Computed values

r2SCAN+rVV10 with HSE06 band edges gives cubic SrTiO3(110) covered by monoclinic Cu2GeSe3(010) a VBO (Cu2GeSe3 relative to SrTiO3) of 2.87 eV and a CBO (Cu2GeSe3 relative to SrTiO3) of 0.02 eV.
r2SCAN+rVV10 with HSE06 band edges gives monoclinic As2Se3(010) covered by rhombohedral RbLuS2(10-14) a VBO (RbLuS2 relative to As2Se3) of 0.06 eV and a CBO (RbLuS2 relative to As2Se3) of 1.33 eV.
HSE06 hybrid DFT predicts that tetragonal AgAlSe2(110) covered by tetragonal AgGaSe2(110), fit 3 (remark: this method missed its lab check) has a VBO (AgGaSe2 relative to AgAlSe2) of 0.28 eV and a CBO (AgGaSe2 relative to AgAlSe2) of -0.63 eV.
r2SCAN+rVV10 with HSE06 band edges gives cubic LaN(100) covered by defect chalcopyrite ZnAl2Se4(100) a VBO (ZnAl2Se4 relative to LaN) of -2.18 eV and a CBO (ZnAl2Se4 relative to LaN) of 0.41 eV.
r2SCAN+rVV10 with HSE06 band edges predicts that tetragonal CuInSe2(101) covered by rhombohedral InSe(0001) has a VBO (InSe relative to CuInSe2) of -0.03 eV and a CBO (InSe relative to CuInSe2) of 0.35 eV.
r2SCAN+rVV10 with HSE06 band edges predicts that cubic Dy2O3(110) covered by trigonal HfS2(0001) (remark: 4f levels left out) has a VBO (HfS2 relative to Dy2O3) of -0.11 eV and a CBO (HfS2 relative to Dy2O3) of -3.76 eV.
r2SCAN+rVV10 with HSE06 band edges gives rhombohedral BiFeO3(11-20) covered by tetragonal BaSrTi2O6(100) [perovskite (110)] a VBO (BaSrTi2O6 relative to BiFeO3) of -0.34 eV and a CBO (BaSrTi2O6 relative to BiFeO3) of -0.41 eV.
r2SCAN+rVV10 with HSE06 band edges predicts that cubic InP(110) covered by tetragonal CdGeAs2(110) (remark: not checked against measurements) has a VBO (CdGeAs2 relative to InP) of 0.49 eV and a CBO (CdGeAs2 relative to InP) of -0.44 eV.
r2SCAN+rVV10 with HSE06 band edges predicts that C2/m Ga2O3(100) on P42/m La2Pd2O5(110) has a VBO (Ga2O3 relative to La2Pd2O5) of -2.21 eV and a CBO (Ga2O3 relative to La2Pd2O5) of -0.90 eV.
r2SCAN+rVV10 with HSE06 band edges predicts that cubic CaTe(100) covered by orthorhombic AlGaN2(010) [wurtzite (10-10)] has a VBO (AlGaN2 relative to CaTe) of -1.82 eV and a CBO (AlGaN2 relative to CaTe) of 0.54 eV.
r2SCAN+rVV10 with HSE06 band edges gives tetragonal AgGaSe2(110) covered by chalcopyrite MgGeP2(110) (remark: not checked against measurements) a VBO (MgGeP2 relative to AgGaSe2) of -0.18 eV and a CBO (MgGeP2 relative to AgGaSe2) of 0.52 eV.
r2SCAN+rVV10 with HSE06 band edges gives PbFCl-type BaHBr(001) covered by pyrite-type RuTe2(100) a VBO (RuTe2 relative to BaHBr) of 1.46 eV and a CBO (RuTe2 relative to BaHBr) of -1.91 eV.